DFT results

With PBEsol, we obtain for HfGe2Si3N8 (C2) a bulk modulus of 186 GPa.